Computed values

Q: What does r2SCAN ΔSCF on r2SCAN+rVV10 geometries give for a C atom (in CH5AlN; bonded to 3 H and Al) of the adsorbed product of the step O-AlMe2* + NH3 → O-AlMe(NH2)* + CH4 (earlier: AlMe3 monomer binds at O-H and loses Me as CH4) on OH-terminated α-cristobalite SiO2(101) bearing 4.9 single Si–OH groups per square nanometer (coverage 0.61 per nm²) (remark: not checked against measurements; the product may have lower forms)?
A: The ΔBE(C 1s) vs. C bonded to 3 H and Al in AlMe3(g) is -0.42 eV, the C 1s core-level shift in the initial-state approximation, referenced to C bonded to 3 H and Al in gaseous Al(CH3)3 is 0.08 eV and the final-state (screening) part of the C 1s shift (relative to C bonded to 3 H and Al in gaseous AlMe3) is -0.50 eV.